rhombohedral LiBaB9O15 [R3c]
functional: r2SCAN shifted to the HSE06 gap
photon energy at which the direct absorption coefficient reaches 1 μm⁻¹: 8.06 eV
theoretical onset energy in excess of the band gap Eg: 0.62 eV
photon energy at which the direct absorption coefficient reaches 10 μm⁻¹: 8.94 eV
direct-transition absorption coefficient α(589 nm): 0.00 per μm
ideal solar cell efficiency for a 0.5 μm thick absorber with direct absorption only: 0.0 %

tetragonal Zn3GaO4 [I-42m]
functional: r2SCAN meta-GGA
position of the reflectivity dip: 500 nm
dip reflectance: 0.0 %

monoclinic C5H5ClCuN2O3 [C2/c]
functional: r2SCAN+rVV10
magnitude of CQ(Cl): 27.9 MHz
highest-frequency Cl NQR line: 14.1 MHz

rhombohedral BaIn2As2O7 [R32]
functional: r2SCAN meta-GGA
mean Bader atomic volume of barium: 26.9 Å3
mean Bader atomic volume of indium: 15.6 Å3
mean Bader atomic volume of arsenic: 21.7 Å3
mean Bader atomic volume of oxygen: 18.5 Å3